DFT results

Within PBE, ZrNbC₂ (R3̄m) is found to have a calculated density of 7.153 g cm⁻³, a mean nearest-neighbor separation of 2.277 angstrom, an a of 3.240 angstrom, a c lattice constant of 15.95 angstrom and a mean Nb-site bond distance (CN = 6) of 2.259 angstrom.
ordered Hf₀.₅Ti₀.₅Si (R3̄m) was studied in r2SCAN, where its calculated density equals 6.615 g cm⁻³, its mean nearest-neighbor separation equals 2.583 angstrom, its a equals 3.739 angstrom, its c lattice constant equals 17.57 angstrom and its mean Ti-site bond distance (CN = 6) equals 2.557 angstrom.